Relaxed structures from a DFT study of the gas-phase protolysis Ti(CH3)(NH2)Cp2 + NH3 → Ti(NH2)2Cp2 + CH4

They can include metastable forms and fragments. Learned potentials proposed many of the starting structures.

A free molecule (11 C, 15 H, 1 N and 1 Ti atoms, singlet), relaxed in ωB97X-D3(BJ):
28
pbc="F F F"
Ti 0.093 0.163 -0.074
C 0.283 1.135 1.853
H 1.347 1.339 2.051
H -0.238 2.104 1.82
H -0.12 0.557 2.702
C 1.546 -1.234 1.212
H 1.642 -1.092 2.285
C 0.611 -2.07 0.566
H -0.134 -2.693 1.058
C 0.827 -1.969 -0.836
H 0.281 -2.504 -1.609
C 1.895 -1.072 -1.048
H 2.278 -0.761 -2.019
C 2.329 -0.602 0.215
H 3.111 0.135 0.396
C -2.149 0.537 0.66
H -2.352 0.763 1.704
C -1.871 1.483 -0.359
H -1.794 2.561 -0.219
C -1.676 0.779 -1.57
H -1.42 1.213 -2.535
C -1.8 -0.6 -1.298
H -1.708 -1.402 -2.028
C -2.1 -0.749 0.084
H -2.272 -1.689 0.605
N 0.951 1.585 -1.042
H 1.947 1.675 -1.181
H 0.49 2.409 -1.397

A free molecule (10 C, 14 H, 2 N and 1 Ti atoms, singlet), relaxed in ωB97X-D3(BJ):
27
pbc="F F F"
Ti 0.206 0.061 -0.144
C 1.717 0.363 1.69
H 2.779 0.499 1.485
C 1.054 -0.877 1.892
H 1.508 -1.865 1.845
C -0.313 -0.611 2.09
H -1.091 -1.353 2.263
C -0.504 0.797 2.01
H -1.447 1.331 2.113
C 0.756 1.392 1.795
H 0.933 2.457 1.666
C -0.867 -1.426 -1.715
H -0.305 -2.275 -2.099
C -1.621 -1.423 -0.525
H -1.77 -2.277 0.134
C -2.167 -0.119 -0.358
H -2.811 0.207 0.457
C -1.721 0.679 -1.428
H -1.926 1.74 -1.557
C -0.898 -0.125 -2.262
H -0.377 0.204 -3.161
N 1.652 -1.095 -0.782
H 2.569 -1.063 -0.362
H 1.755 -1.303 -1.764
N 0.726 1.801 -0.88
H 1.552 2.276 -0.545
H 0.612 2.006 -1.861
